| compound | space group | case | theory | remark | result |
|---|---|---|---|---|---|
| tetragonal LaNi$_{2}$SnP | P4/nmm | (100) surface plane, 4.3 Å thick | HSEsol | doubtful | density of states within about 0.2 eV of the Fermi level 0.550 states/eV per atom |
| Ag3PSe4 | Pmn21 | - | vdW-DF3-opt2 | - | theoretical widest gap near the Fermi level 0.362 eV; theoretical gap between filled and empty levels 0.362 eV |
| Zr4Ni7PdSb4 | Pm | middle pair | r²SCAN | - | shortest distance between the two Pd atoms 4.220 Å |
| monoclinic Ni$_{2}$CuTe$_{2}$S$_{4}$ | Cm | - | PBEsol+DMFT | - | largest lasting moment of a d shell in the paramagnet 0.078 μB; largest instantaneous moment of a d shell 1.064 μB; mass enhancement of the quasiparticles 1.077 |
| monoclinic Zn$_{2}$CdIn$_{3}$P$_{3}$Se$_{3}$ | Cm | - | PET-MAD-S 1.6 (machine-learned potential) | - | volume 25.3 Å³/atom |
| Sb6Se6TeS2 | Cm | - | r2SCAN+D3(BJ) | - | mean electron mass 0.16 m_e |
| monoclinic CaCrF$_{5}$ | C2/c | yttrium-on-calcium substitution (YCa), substituted fraction x = 1/4 | r2SCAN+rVV10 | - | net spin moment of the cell 13 μB; largest spin moment on one atom 2.634 μB |
| monoclinic In$_{7}$As$_{5}$Sb$_{2}$ | Cm | neutral indium-site vacancy (VIn) (site 4 of 7), calculated in a cell of 42 atoms | HSE | - | theoretical gap between filled and empty levels 0.000 eV |
| tetragonal barium chromate(VI) (BaCrO$_{4}$) | I4$_{1}$/amd | (110) surface plane, 11.1 Å thick | PET-OMAD-S (machine-learned potential) | - | surface energy 0.34 J/m2 |
| Ga6P3As2Sb | Pm | - | r²SCAN | - | lattice constant a 5.619 Å; lattice constant b 3.985 Å; lattice constant c 11.97 Å |
| hexagonal Cu$_{5}$In | P-62m | (10-10) surface plane, 4.0 Å thick | HSE | - | density of states within about 0.2 eV of the Fermi level 0.281 states/eV per atom |
| tetragonal magnesium sulphate (MgSO$_{4}$) | I4$_{1}$/amd | (110) surface plane, 9.3 Å thick | HSE | - | surface energy 0.38 J/m2 |
| monoclinic Sn$_{4}$SeTe$_{3}$ | P2/c | (110) surface plane, 11.1 Å thick | HSE | - | theoretical band gap 0.69 eV |
| orthorhombic K$_{2}$CdSn | Cmcm | neutral cadmium-site vacancy (VCd), 32 atoms per supercell, pure elements as reference | GGA-PBEsol | doubtful: it includes the strain energy of another functional's geometry | defect formation energy 1.12 eV |
| rhombohedral Ag$_{3}$TaSSe$_{3}$ | R3m | - | r²SCAN | - | energy of formation -0.52 eV/atom |
| rhombohedral SrAgCu$_{2}$ | R3m | (11-20) surface plane, 8.6 Å thick | GGA-PBEsol | - | work function 3.59 eV |
| monoclinic Ba$_{2}$CaAlGaP$_{4}$ | Cm | - | r²SCAN | - | energy of formation -1.10 eV/atom |
| monoclinic Hf$_{5}$TeSe$_{7}$ | Cm | - | r²SCAN | - | density 8.430 g/cm³; mean distance to the nearest neighbour 2.684 Å; lattice constant a 12.60 Å; lattice constant b 7.539 Å; lattice constant c 9.040 Å; β of the conventional cell 133.8 ° |
| HgPH3 | P21/m | sheet, 2 layers | HISS+SOC | - | theoretical smallest direct gap 3.097 eV |
| cubic Mg$_{3}$BeC$_{2}$ | Pn-3m | - | PET-MAD-S 1.6 (machine-learned potential) | - | energy of formation 0.25 eV/atom |
| orthorhombic HfTaNb$_{6}$ | Amm2 | - | N12 | - | density of states within about 0.4 eV of the Fermi level 1.427 states/eV per atom |
| rhombohedral Zn$_{5}$S$_{2}$SeTe$_{2}$ | R3m | neutral tellurium-site vacancy (VTe) (site 2 of 2), calculated in a cell of 40 atoms | HSE | - | theoretical widest gap near the Fermi level 1.372 eV; theoretical gap between filled and empty levels 1.372 eV |
| monoclinic MoAl$_{4}$ | Cm | tin-on-molybdenum substitution (SnMo) (10-fold site), substituted fraction x = 1/6 | HSE | doubtful: it includes the strain energy of another functional's geometry | substitution energy 3.36 eV |
| tetragonal TiPd$_{5}$Cu$_{2}$ | I4/mmm | (100) surface plane, 9.8 Å thick | GGA-PBEsol | - | theoretical band gap 0.00 eV |